First-principles data

Compound  Space group  Case  Method  N(E) within ~0.2 eV of EF [states/eV per atom]
Ba2Pt6GeAs  R-3m, rhombohedral  (11-20) facet, 10.0 Å thick film  DFT-PBEsol  0.411